Relaxed structures from a DFT study of these cases:
- the reaction Al* + F* + H2O(g) → Al(OH)* + HF(g) at the added Al atom (originally bonded to 5 F) on α-AlF3(01-12) with one added AlF3 unit
- the reaction Al(OH)* + 2 F* → AlF2(OH)(g) at the added Al atom (originally bonded to 5 F) on α-AlF3(01-12) with one added AlF3 unit
- the reaction Al* + 3 F* → AlF3(g) at the added Al atom (originally bonded to 5 F) on α-AlF3(01-12) with one added AlF3 unit
- the reaction Al* + 3 F* + H2O(g) → AlF2(OH)(g) + HF(g) at the added Al atom (originally bonded to 5 F) on α-AlF3(01-12) with one added AlF3 unit
- the etch reaction AlF3(s) + H2O(g) → AlF2(OH)(g) + HF(g) of bulk AlF3 (R-3c)
- the added Al atom (originally bonded to 5 F) carrying 1 OH (the surface has 1 F fewer) on α-AlF3(01-12) with one added AlF3 unit

They can include metastable forms and reference structures, such as a clean host or a free molecule. Learned potentials proposed many of the starting structures, and made any amorphous part.

A slab (Al49F146HO), relaxed in r2SCAN+rVV10 with the first 56 atoms held:
197
Lattice="13.872 0 0 0.5614 13.8607 0 0 0 32.5" pbc="T T F"
F 6.68 0.451 6
F 13.616 0.451 6.001
F 3.353 3.916 6
F 10.285 3.914 6.001
F 6.958 7.379 6.001
F 13.898 7.383 6
F 3.633 10.847 6
F 10.57 10.849 6.001
F 1.965 0.369 7.363
F 8.901 0.369 7.363
F 3.991 1.794 7.396
F 10.927 1.794 7.397
F 5.574 3.834 7.363
F 12.509 3.834 7.362
F 0.663 5.26 7.395
F 7.6 5.259 7.396
F 2.246 7.3 7.363
F 9.181 7.299 7.362
F 4.272 8.725 7.396
F 11.207 8.725 7.395
F 5.854 10.765 7.363
F 12.791 10.765 7.363
F 0.944 12.19 7.396
F 7.88 12.19 7.396
Al 0.153 0.141 7.579
Al 7.089 0.141 7.579
Al 3.762 3.606 7.579
Al 10.697 3.606 7.58
Al 0.434 7.072 7.579
Al 7.37 7.071 7.579
Al 4.042 10.536 7.579
Al 10.978 10.537 7.579
Al 3.605 0.18 7.966
Al 10.541 0.18 7.967
Al 0.277 3.646 7.966
Al 7.214 3.645 7.967
Al 3.886 7.111 7.966
Al 10.822 7.111 7.965
Al 0.559 10.576 7.966
Al 7.494 10.576 7.966
F 6.93 1.913 8.076
F 13.866 1.913 8.076
F 2.002 3.298 8.083
F 8.938 3.297 8.086
F 3.603 5.378 8.076
F 10.539 5.378 8.075
F 5.611 6.763 8.085
F 12.546 6.763 8.082
F 7.211 8.843 8.075
F 14.147 8.843 8.077
F 2.283 10.227 8.084
F 9.219 10.228 8.083
F 3.883 12.308 8.076
F 10.819 12.308 8.077
F 5.891 13.693 8.084
F 12.827 13.693 8.084
F 11.045 3.355 9.431
F 0.812 6.846 9.406
F 7.743 6.805 9.427
F 4.417 10.25 9.417
F 11.349 10.277 9.431
F 8.044 13.734 9.423
F 4.1 3.348 9.459
F 1.08 13.784 9.46
F 3.29 0.619 9.601
F 10.25 0.604 9.624
F 13.867 4.007 9.612
F 6.945 4.061 9.626
F 3.561 7.527 9.612
F 10.499 7.538 9.612
F 14.117 10.948 9.624
F 7.182 10.993 9.618
F 5.475 0.589 10.841
F 4.564 12.384 10.825
F 12.406 0.618 10.939
F 7.646 2.011 10.91
F 4.266 5.463 10.89
F 11.2 5.495 10.9
F 5.723 7.518 10.865
F 12.653 7.592 10.886
F 7.869 8.943 10.901
F 2.402 10.968 10.889
F 9.338 11.002 10.895
F 11.501 12.417 10.896
F 2.122 4.053 11.037
F 9.074 4.09 10.969
F 0.947 8.935 10.971
Al 7.222 0.274 11.141
F 0.682 2.021 11.097
Al 0.531 7.213 11.13
Al 7.469 7.2 11.144
Al 4.154 10.655 11.131
Al 0.282 0.253 11.222
Al 3.9 3.721 11.217
Al 10.813 3.746 11.162
Al 11.093 10.682 11.151
Al 3.759 0.253 11.3
Al 0.377 3.777 11.348
Al 4.006 7.189 11.34
Al 10.941 7.23 11.346
Al 10.69 0.289 11.37
Al 7.359 3.738 11.384
F 13.939 5.541 11.431
Al 0.688 10.664 11.381
Al 7.625 10.673 11.359
F 12.511 3.387 11.547
F 3.512 1.999 11.634
F 10.406 2.05 11.632
F 5.633 3.364 11.581
F 7.085 5.502 11.627
F 2.247 6.86 11.594
F 9.188 6.891 11.611
F 3.766 8.959 11.607
F 10.675 8.989 11.617
F 5.87 10.348 11.617
F 12.801 10.337 11.634
F 7.38 12.437 11.619
F 14.3 12.399 11.575
F 2.584 13.763 11.583
F 9.494 13.805 11.62
F 6.89 0.734 12.885
F 3.78 4.166 12.948
F 10.657 4.211 12.945
F 14.089 7.487 12.925
F 7.139 7.647 12.887
F 3.845 11.13 12.872
F 10.792 11.158 12.893
F 13.881 0.481 12.974
F 4.404 6.937 13.049
F 4.791 13.738 12.984
F 11.068 0.017 13.092
F 7.723 3.495 13.126
F 0.458 3.933 13.107
F 11.321 6.968 13.065
F 1.064 10.43 13.119
F 8.001 10.396 13.086
F 2.193 0.627 14.221
F 4.335 2.032 14.285
F 2.334 7.501 14.333
F 9.054 0.627 14.412
F 11.214 2.178 14.402
F 9.276 7.599 14.367
F 4.508 9.046 14.385
F 11.454 9.101 14.403
F 5.983 11.005 14.443
F 8.135 12.529 14.419
Al 7.316 0.404 14.528
F 7.847 5.61 14.538
Al 7.537 7.344 14.541
Al 4.242 10.779 14.518
Al 11.188 10.84 14.547
F 12.936 11.04 14.498
F 2.231 3.359 14.565
Al 10.904 3.893 14.632
F 5.733 4.072 14.571
Al 0.611 7.317 14.602
F 1.27 12.511 14.611
Al 3.911 0.341 14.716
Al 0.44 0.404 14.731
F 13.905 2.138 14.651
Al 3.985 3.782 14.72
Al 10.84 0.419 14.921
Al 0.533 3.8 14.906
Al 4.098 7.288 14.868
Al 11.023 7.371 14.886
Al 7.757 10.782 14.926
Al 7.472 3.843 14.994
F 0.881 5.587 15.017
Al 0.831 10.785 14.991
F 5.668 0.065 15.12
F 12.619 4.144 15.095
F 3.753 5.526 15.054
F 10.686 5.58 15.098
F 5.905 7.018 15.109
F 12.817 7.043 15.103
F 2.641 10.457 15.142
F 9.557 10.497 15.111
F 4.128 12.457 15.106
F 12.605 0.091 15.164
F 7.184 2.026 15.174
F 9.279 3.544 15.156
F 0.519 8.965 15.151
F 7.428 8.985 15.159
F 11.052 12.48 15.16
F 3.484 0.819 16.369
F 1.07 0.854 16.389
F 3.751 7.726 16.439
F 10.497 0.895 16.481
O 3.657 3.319 16.48
F 10.717 7.781 16.47
F 7.466 11.213 16.505
F 0.989 3.381 16.593
F 7.224 4.183 16.609
F 0.536 11.072 16.6
Al 2.31 2.11 16.972
H 4.293 3.523 17.175
F 2.346 2.023 18.603

A slab (Al49F146HO), relaxed in r2SCAN+rVV10 with the first 56 atoms held:
197
Lattice="13.872 0 0 0.5614 13.8607 0 0 0 32.5" pbc="T T F"
F 6.68 0.451 6
F 13.616 0.451 6.001
F 3.353 3.916 6
F 10.285 3.914 6.001
F 6.958 7.379 6.001
F 13.898 7.383 6
F 3.633 10.847 6
F 10.57 10.849 6.001
F 1.965 0.369 7.363
F 8.901 0.369 7.363
F 3.991 1.794 7.396
F 10.927 1.794 7.397
F 5.574 3.834 7.363
F 12.509 3.834 7.362
F 0.663 5.26 7.395
F 7.6 5.259 7.396
F 2.246 7.3 7.363
F 9.181 7.299 7.362
F 4.272 8.725 7.396
F 11.207 8.725 7.395
F 5.854 10.765 7.363
F 12.791 10.765 7.363
F 0.944 12.19 7.396
F 7.88 12.19 7.396
Al 0.153 0.141 7.579
Al 7.089 0.141 7.579
Al 3.762 3.606 7.579
Al 10.697 3.606 7.58
Al 0.434 7.072 7.579
Al 7.37 7.071 7.579
Al 4.042 10.536 7.579
Al 10.978 10.537 7.579
Al 3.605 0.18 7.966
Al 10.541 0.18 7.967
Al 0.277 3.646 7.966
Al 7.214 3.645 7.967
Al 3.886 7.111 7.966
Al 10.822 7.111 7.965
Al 0.559 10.576 7.966
Al 7.494 10.576 7.966
F 6.93 1.913 8.076
F 13.866 1.913 8.076
F 2.002 3.298 8.083
F 8.938 3.297 8.086
F 3.603 5.378 8.076
F 10.539 5.378 8.075
F 5.611 6.763 8.085
F 12.546 6.763 8.082
F 7.211 8.843 8.075
F 14.147 8.843 8.077
F 2.283 10.227 8.084
F 9.219 10.228 8.083
F 3.883 12.308 8.076
F 10.819 12.308 8.077
F 5.891 13.693 8.084
F 12.827 13.693 8.084
F 11.042 3.353 9.427
F 0.812 6.841 9.405
F 7.741 6.805 9.428
F 4.417 10.249 9.418
F 11.349 10.276 9.43
F 8.044 13.734 9.423
F 4.095 3.347 9.458
F 1.082 13.783 9.459
F 3.293 0.62 9.602
F 10.251 0.604 9.624
F 13.881 4.013 9.615
F 6.947 4.061 9.626
F 3.563 7.526 9.614
F 10.495 7.541 9.61
F 7.182 10.993 9.619
F 14.118 10.953 9.623
F 5.478 0.589 10.844
F 4.566 12.382 10.827
F 12.409 0.615 10.939
F 7.649 2.01 10.91
F 4.264 5.461 10.889
F 11.199 5.495 10.891
F 5.721 7.515 10.871
F 12.652 7.589 10.878
F 7.868 8.942 10.901
F 2.405 10.967 10.889
F 9.339 11 10.893
F 11.503 12.416 10.892
F 9.073 4.089 10.975
F 0.947 8.936 10.956
Al 7.225 0.274 11.142
F 0.685 2.021 11.092
F 2.124 4.052 11.062
Al 0.53 7.214 11.126
Al 7.468 7.199 11.146
Al 4.156 10.653 11.133
Al 11.094 10.682 11.149
Al 0.286 0.253 11.221
Al 3.902 3.719 11.215
Al 10.813 3.746 11.156
Al 3.762 0.252 11.3
Al 4.005 7.186 11.345
Al 10.94 7.229 11.342
Al 10.693 0.287 11.367
Al 7.358 3.736 11.385
Al 0.375 3.775 11.357
F 13.943 5.542 11.444
Al 0.689 10.663 11.378
Al 7.626 10.673 11.359
F 12.51 3.381 11.529
F 3.515 1.999 11.639
F 10.406 2.049 11.631
F 5.633 3.359 11.571
F 7.083 5.501 11.627
F 2.245 6.862 11.594
F 9.187 6.89 11.611
F 3.769 8.955 11.614
F 10.676 8.989 11.615
F 5.872 10.347 11.618
F 12.802 10.337 11.632
F 7.382 12.437 11.62
F 14.304 12.399 11.577
F 2.588 13.762 11.583
F 9.497 13.802 11.619
F 6.899 0.734 12.888
F 10.674 4.215 12.935
F 14.086 7.512 12.914
F 7.138 7.65 12.888
F 3.847 11.127 12.876
F 10.79 11.16 12.891
F 0.019 0.486 12.972
F 3.808 4.171 12.951
F 4.8 13.737 12.983
F 11.072 0.009 13.088
F 7.701 3.491 13.129
F 0.425 3.915 13.117
F 4.398 6.919 13.058
F 11.318 6.966 13.061
F 1.068 10.421 13.113
F 8.002 10.397 13.087
F 2.208 0.628 14.221
F 4.342 2.034 14.29
F 2.337 7.497 14.328
F 9.065 0.628 14.419
F 11.234 2.172 14.38
F 9.275 7.597 14.378
F 4.507 9.037 14.392
F 11.449 9.1 14.397
F 5.983 11.001 14.443
F 8.141 12.53 14.422
Al 7.326 0.406 14.532
F 2.228 3.374 14.549
F 7.843 5.607 14.513
Al 7.533 7.339 14.542
Al 4.243 10.771 14.521
Al 11.189 10.84 14.543
F 12.937 11.037 14.483
Al 10.914 3.888 14.619
F 5.731 4.063 14.632
Al 0.61 7.325 14.586
F 1.282 12.504 14.591
Al 3.922 0.334 14.714
Al 0.452 0.396 14.729
F 13.919 2.127 14.668
Al 3.985 3.773 14.709
Al 10.855 0.418 14.914
Al 0.535 3.801 14.93
Al 4.095 7.272 14.878
Al 11.022 7.369 14.883
Al 7.757 10.781 14.927
Al 7.485 3.843 15.006
F 0.87 5.601 14.975
Al 0.831 10.786 14.982
F 5.675 0.064 15.117
F 9.293 3.524 15.12
F 12.613 4.134 15.126
F 3.742 5.497 15.094
F 10.688 5.575 15.091
F 5.901 7.009 15.112
F 12.816 7.05 15.094
F 0.524 8.967 15.15
F 2.642 10.456 15.146
F 9.558 10.497 15.112
F 4.133 12.455 15.11
F 12.616 0.076 15.154
F 7.193 2.025 15.183
F 7.425 8.983 15.158
F 11.058 12.479 15.162
F 1.093 0.799 16.388
F 3.513 0.837 16.369
F 3.665 3.247 16.421
F 3.743 7.717 16.445
F 10.533 0.906 16.475
F 10.729 7.769 16.472
F 7.461 11.217 16.504
O 1.039 3.423 16.649
F 7.333 4.227 16.616
F 0.528 11.087 16.587
Al 2.322 2.088 16.971
H 0.502 3.596 17.428
F 2.345 1.997 18.603

A slab (Al49F146HO), relaxed in r2SCAN+rVV10 with the first 56 atoms held:
197
Lattice="13.872 0 0 0.5614 13.8607 0 0 0 32.5" pbc="T T F"
F 6.68 0.451 6
F 13.616 0.451 6.001
F 3.353 3.916 6
F 10.285 3.914 6.001
F 6.958 7.379 6.001
F 13.898 7.383 6
F 3.633 10.847 6
F 10.57 10.849 6.001
F 1.965 0.369 7.363
F 8.901 0.369 7.363
F 3.991 1.794 7.396
F 10.927 1.794 7.397
F 5.574 3.834 7.363
F 12.509 3.834 7.362
F 0.663 5.26 7.395
F 7.6 5.259 7.396
F 2.246 7.3 7.363
F 9.181 7.299 7.362
F 4.272 8.725 7.396
F 11.207 8.725 7.395
F 5.854 10.765 7.363
F 12.791 10.765 7.363
F 0.944 12.19 7.396
F 7.88 12.19 7.396
Al 0.153 0.141 7.579
Al 7.089 0.141 7.579
Al 3.762 3.606 7.579
Al 10.697 3.606 7.58
Al 0.434 7.072 7.579
Al 7.37 7.071 7.579
Al 4.042 10.536 7.579
Al 10.978 10.537 7.579
Al 3.605 0.18 7.966
Al 10.541 0.18 7.967
Al 0.277 3.646 7.966
Al 7.214 3.645 7.967
Al 3.886 7.111 7.966
Al 10.822 7.111 7.965
Al 0.559 10.576 7.966
Al 7.494 10.576 7.966
F 6.93 1.913 8.076
F 13.866 1.913 8.076
F 2.002 3.298 8.083
F 8.938 3.297 8.086
F 3.603 5.378 8.076
F 10.539 5.378 8.075
F 5.611 6.763 8.085
F 12.546 6.763 8.082
F 7.211 8.843 8.075
F 14.147 8.843 8.077
F 2.283 10.227 8.084
F 9.219 10.228 8.083
F 3.883 12.308 8.076
F 10.819 12.308 8.077
F 5.891 13.693 8.084
F 12.827 13.693 8.084
F 11.034 3.354 9.427
F 0.813 6.847 9.405
F 7.741 6.804 9.427
F 4.418 10.251 9.417
F 11.35 10.276 9.431
F 8.043 13.734 9.423
F 4.088 3.346 9.458
F 1.082 13.787 9.464
F 3.297 0.613 9.608
F 10.254 0.602 9.625
F 13.889 4.01 9.612
F 6.955 4.063 9.625
F 3.561 7.527 9.612
F 10.497 7.538 9.611
F 14.117 10.95 9.624
F 7.182 10.994 9.618
F 4.566 12.383 10.84
F 5.477 0.586 10.853
F 12.41 0.616 10.946
F 7.654 2.007 10.909
F 4.262 5.461 10.879
F 11.198 5.493 10.895
F 5.721 7.513 10.869
F 12.651 7.592 10.885
F 7.868 8.94 10.898
F 2.403 10.965 10.886
F 9.339 11 10.892
F 11.503 12.414 10.895
F 9.073 4.09 10.99
F 0.946 8.935 10.97
Al 7.225 0.272 11.142
F 0.688 2.022 11.107
F 2.123 4.054 11.089
Al 0.529 7.214 11.129
Al 7.467 7.197 11.145
Al 4.155 10.652 11.131
Al 0.287 0.253 11.228
Al 3.906 3.719 11.214
Al 10.812 3.743 11.158
Al 11.093 10.68 11.15
Al 3.763 0.253 11.317
Al 4.004 7.184 11.342
Al 10.939 7.228 11.345
Al 10.692 0.285 11.37
Al 7.357 3.733 11.386
Al 0.37 3.777 11.352
F 13.936 5.542 11.423
Al 0.688 10.664 11.38
Al 7.626 10.67 11.357
F 12.507 3.368 11.506
F 3.513 2.002 11.643
F 10.403 2.046 11.633
F 5.636 3.346 11.551
F 7.079 5.498 11.628
F 2.245 6.858 11.593
F 9.185 6.888 11.611
F 3.768 8.953 11.609
F 10.674 8.988 11.617
F 5.872 10.344 11.616
F 12.802 10.337 11.634
F 7.383 12.435 11.622
F 14.303 12.399 11.577
F 2.588 13.764 11.595
F 9.497 13.799 11.62
F 6.893 0.735 12.886
F 3.855 4.181 12.946
F 10.695 4.204 12.941
F 14.089 7.485 12.926
F 7.135 7.649 12.887
F 3.84 11.119 12.869
F 10.792 11.154 12.894
F 0.026 0.477 12.984
F 4.78 13.753 13.011
F 11.076 0.007 13.089
F 7.683 3.486 13.134
F 0.365 3.945 13.112
F 4.393 6.917 13.054
F 11.319 6.967 13.063
F 1.061 10.428 13.119
F 8.011 10.388 13.082
F 2.2 0.642 14.293
F 4.327 2.037 14.316
F 2.331 7.484 14.341
F 9.065 0.63 14.395
F 11.238 2.167 14.394
F 9.272 7.592 14.364
F 4.508 9.026 14.379
F 11.445 9.096 14.411
F 5.987 10.983 14.417
F 8.148 12.526 14.408
Al 7.332 0.402 14.524
F 2.214 3.423 14.468
F 7.839 5.602 14.51
Al 7.534 7.335 14.54
Al 4.244 10.757 14.508
Al 11.186 10.836 14.549
F 12.935 11.033 14.503
Al 10.92 3.882 14.63
Al 0.605 7.314 14.604
F 1.278 12.506 14.613
Al 0.436 0.396 14.746
F 13.919 2.133 14.658
Al 3.97 3.777 14.707
F 5.724 4.05 14.674
Al 3.916 0.331 14.769
Al 10.844 0.415 14.914
Al 0.528 3.802 14.899
Al 4.096 7.27 14.877
Al 11.015 7.362 14.886
Al 7.755 10.777 14.916
Al 7.485 3.84 15.014
F 0.866 5.588 15.026
Al 0.833 10.78 14.99
F 5.691 0.053 15.13
F 9.293 3.519 15.111
F 12.618 4.127 15.144
F 3.742 5.503 15.09
F 10.687 5.57 15.087
F 5.902 7.006 15.108
F 12.81 7.045 15.103
F 2.642 10.442 15.135
F 9.552 10.497 15.119
F 4.145 12.425 15.102
F 12.604 0.078 15.165
F 7.198 2.015 15.197
F 0.519 8.961 15.152
F 7.429 8.98 15.161
F 11.05 12.477 15.157
F 1.023 0.839 16.422
F 3.568 3.293 16.413
F 3.753 7.729 16.442
O 3.522 0.785 16.486
F 10.495 0.89 16.473
F 10.705 7.763 16.471
F 7.439 11.233 16.487
F 1.03 3.372 16.57
F 7.353 4.215 16.628
F 0.543 11.072 16.599
Al 2.283 2.065 16.996
H 4.191 0.636 17.161
F 2.324 2.087 18.63

A slab (Al49F146HO), relaxed in r2SCAN+rVV10 with the first 56 atoms held:
197
Lattice="13.872 0 0 0.5614 13.8607 0 0 0 32.5" pbc="T T F"
F 6.68 0.451 6
F 13.616 0.451 6.001
F 3.353 3.916 6
F 10.285 3.914 6.001
F 6.958 7.379 6.001
F 13.898 7.383 6
F 3.633 10.847 6
F 10.57 10.849 6.001
F 1.965 0.369 7.363
F 8.901 0.369 7.363
F 3.991 1.794 7.396
F 10.927 1.794 7.397
F 5.574 3.834 7.363
F 12.509 3.834 7.362
F 0.663 5.26 7.395
F 7.6 5.259 7.396
F 2.246 7.3 7.363
F 9.181 7.299 7.362
F 4.272 8.725 7.396
F 11.207 8.725 7.395
F 5.854 10.765 7.363
F 12.791 10.765 7.363
F 0.944 12.19 7.396
F 7.88 12.19 7.396
Al 0.153 0.141 7.579
Al 7.089 0.141 7.579
Al 3.762 3.606 7.579
Al 10.697 3.606 7.58
Al 0.434 7.072 7.579
Al 7.37 7.071 7.579
Al 4.042 10.536 7.579
Al 10.978 10.537 7.579
Al 3.605 0.18 7.966
Al 10.541 0.18 7.967
Al 0.277 3.646 7.966
Al 7.214 3.645 7.967
Al 3.886 7.111 7.966
Al 10.822 7.111 7.965
Al 0.559 10.576 7.966
Al 7.494 10.576 7.966
F 6.93 1.913 8.076
F 13.866 1.913 8.076
F 2.002 3.298 8.083
F 8.938 3.297 8.086
F 3.603 5.378 8.076
F 10.539 5.378 8.075
F 5.611 6.763 8.085
F 12.546 6.763 8.082
F 7.211 8.843 8.075
F 14.147 8.843 8.077
F 2.283 10.227 8.084
F 9.219 10.228 8.083
F 3.883 12.308 8.076
F 10.819 12.308 8.077
F 5.891 13.693 8.084
F 12.827 13.693 8.084
F 4.146 3.33 9.417
F 11.074 3.341 9.426
F 7.752 6.805 9.421
F 4.422 10.268 9.423
F 11.355 10.275 9.424
F 1.092 13.729 9.418
F 8.029 13.737 9.425
F 0.793 6.823 9.463
F 3.291 0.603 9.615
F 10.226 0.608 9.615
F 6.905 4.069 9.618
F 13.823 4.075 9.605
F 3.576 7.538 9.612
F 10.529 7.534 9.618
F 7.179 11.002 9.614
F 14.12 10.984 9.619
F 0.665 2.008 10.848
F 5.456 0.598 10.877
F 12.39 0.603 10.878
F 7.605 2.019 10.885
F 2.131 4.047 10.863
F 9.07 4.069 10.894
F 4.29 5.472 10.866
F 11.215 5.481 10.885
F 5.743 7.529 10.857
F 12.683 7.528 10.945
F 0.949 8.939 10.946
F 7.883 8.95 10.884
F 2.411 10.99 10.872
F 9.342 11.001 10.874
F 4.553 12.409 10.885
F 11.489 12.419 10.88
Al 0.27 0.274 11.133
Al 7.208 0.279 11.142
Al 3.886 3.738 11.127
Al 10.821 3.745 11.144
Al 7.49 7.21 11.139
Al 4.159 10.666 11.139
Al 11.095 10.677 11.143
Al 0.562 7.199 11.231
Al 3.743 0.276 11.347
Al 0.414 3.734 11.315
Al 4.033 7.204 11.339
Al 10.677 0.284 11.351
Al 7.355 3.748 11.354
Al 10.962 7.215 11.361
Al 0.695 10.673 11.357
Al 7.632 10.679 11.35
F 3.497 2.041 11.613
F 10.427 2.048 11.616
F 5.6 3.418 11.614
F 12.538 3.408 11.607
F 7.099 5.51 11.615
F 14.046 5.474 11.626
F 2.299 6.855 11.609
F 9.202 6.888 11.602
F 3.784 8.966 11.619
F 10.701 8.981 11.612
F 5.878 10.354 11.61
F 12.809 10.363 11.617
F 7.38 12.443 11.615
F 14.315 12.445 11.604
F 2.549 13.821 11.611
F 9.485 13.822 11.616
F 6.897 0.748 12.879
F 13.837 0.756 12.874
F 3.563 4.206 12.86
F 10.551 4.209 12.893
F 7.167 7.673 12.877
F 3.853 11.125 12.879
F 10.776 11.156 12.874
F 0.79 3.382 13.034
F 4.482 6.928 13.048
F 0.31 7.586 12.979
F 4.137 0.004 13.066
F 11.066 0.017 13.072
F 7.754 3.476 13.072
F 11.314 6.934 13.073
F 8.019 10.41 13.07
F 1.103 10.455 13.065
F 0.913 5.509 14.313
F 2.454 7.562 14.29
F 9.049 0.645 14.43
F 2.12 0.658 14.389
F 4.287 2.141 14.391
F 11.196 2.156 14.399
F 5.736 4.105 14.388
F 7.857 5.618 14.412
F 9.318 7.571 14.4
F 11.479 9.094 14.386
F 6.001 11.039 14.408
F 12.934 11.074 14.396
F 8.148 12.55 14.408
F 1.233 12.555 14.413
Al 0.381 0.416 14.518
Al 7.307 0.424 14.529
Al 4.006 3.872 14.495
Al 7.584 7.357 14.528
F 4.556 9.077 14.473
Al 4.259 10.819 14.53
Al 11.198 10.823 14.521
Al 10.908 3.89 14.553
F 12.679 4.072 14.577
Al 0.722 7.301 14.743
Al 0.599 3.825 14.799
Al 3.883 0.4 14.9
Al 10.817 0.406 14.911
Al 7.49 3.872 14.913
Al 4.154 7.318 14.858
Al 11.097 7.346 14.911
Al 0.823 10.8 14.9
Al 7.769 10.802 14.91
F 5.679 0.099 15.105
F 12.626 0.118 15.092
F 7.175 2.072 15.131
F 2.371 3.529 15.069
F 9.282 3.556 15.111
F 3.856 5.509 15.104
F 10.77 5.533 15.137
F 5.947 7.04 15.124
F 12.858 6.997 15.06
F 0.513 9.047 15.057
F 7.455 9.003 15.13
F 2.639 10.502 15.112
F 9.567 10.506 15.097
F 4.134 12.47 15.126
F 11.068 12.474 15.135
F 0.273 2.073 15.164
F 3.559 0.84 16.47
F 10.549 0.849 16.49
F 0.452 4.265 16.511
F 7.175 4.3 16.486
O 1.171 6.905 16.485
F 3.738 7.653 16.465
F 10.756 7.817 16.465
F 0.533 11.244 16.478
F 7.46 11.228 16.486
H 2.072 7.213 16.728
Al 0.436 5.704 17.584
F 12.695 5.914 17.782
F 1.472 5.393 18.811
